Computed values

sublimation Ga2(tBu)2(NEtMe)2Cl2(s) → Ga2(tBu)2(NEtMe)2Cl2(g), molecular crystal, space group P-421c, 4 formula units per primitive cell, hypothetical packing copied from the Al analogue by PBE0-D4//rev-vdW-DF2 (remark: the same calculation in rev-vdW-DF2 missed its lab check on differences between like compounds) -> static sublimation energy (no vibrations) 110.4 kJ/mol, sublimation enthalpy at 298 K (estimated as the static energy minus 2RT) 105.4 kJ/mol, D4 dispersion part of the static sublimation energy 109.3 kJ/mol
bcc elemental tantalum, V_{Ta} defect by DFT (PBEsol) (remark: this method missed its lab check) -> change in formation energy at a hydrostatic volume change of -1.5% -157 meV, change in formation energy at a hydrostatic volume change of +1.5% 144 meV, change in formation energy at -2% biaxial strain in the (110) plane -293 meV, change in formation energy at +2% biaxial strain in the (110) plane 92 meV, change in formation energy at -1% strain under uniaxial stress along [100] -31 meV, change in formation energy at +1% strain under uniaxial stress along [100] 22 meV
Al/Nb co-doped tetragonal HfO2 (P42/nmc) with 6.25% Al and 6.25% Nb on the cation sites, stress-free, one quasi-random Hf28Al2Nb2O64 cell by r2SCAN+rVV10 (remark: not checked against measurements; the tetragonal cell is distorted, and is tetragonal only on average) -> calculated band gap (counting any defect levels) 3.63 eV
the gas-phase dissociation TaCpCl4⁺ → TaCpCl3 + Cl⁺ by ωB97M-V//ωB97X-D3(BJ) (remark: not checked against measurements) -> dissociation energy at 0 K 7.01 eV
amorphous SiO2 with 4.1 OH per nm², Cl atom (bonded to Hf; accepting an H bond from O; one of 4 alike) of intact adsorbed HfCl4, coverage 0.69 per nm² by PBEsol ΔSCF on r2SCAN+rVV10 geometries (remark: not checked against measurements; one small patch, and a learned potential made the glass; the surface is metastable, as it has a lower form) -> core-level Cl 2p3/2 binding-energy shift (relative to Cl bonded to Hf in gaseous HfCl4) -1.97 eV
CH3C(CH3)OH(a) → CH3C(CH3)O(a) + H(a) on the Rh(111) facet by rev-vdW-DF2 (remark: this method missed its lab check) -> activation barrier from the adsorbed reactant 0.70 eV
SiOH(a) → OH(a) + Si(a) on the Ru(10-15) facet by RPBE//rev-vdW-DF2 (remark: not checked against measurements) -> reaction energy (each species adsorbed separately) 0.08 eV
shorted parallel-plate capacitor made of (0001)-oriented WZ Al0.67Sc0.33N and (111)-oriented, titanium-terminated TiN electrodes, 8 cation planes thick, ordered alloy with zigzag chains of the rarer cation, rock-salt TiN strained to fit the film, abrupt single-domain model, with 1 N added for each outermost cation at its top interface, polarized away from the top interface, planes counted from the interface that the polarization points away from by r2SCAN+rVV10 (remark: not checked against measurements; the electrode is strained by up to 5.6%; an electrode reconstructed) -> density of states at the Fermi level in cation plane 1 0.0049 per eV per cation, density of states at the Fermi level in cation plane 2 0.00062 per eV per cation, density of states at the Fermi level in cation plane 3 7.8e-05 per eV per cation, density of states at the Fermi level in cation plane 4 6.4e-05 per eV per cation, density of states at the Fermi level in cation plane 5 0.00033 per eV per cation, density of states at the Fermi level in cation plane 6 0.0015 per eV per cation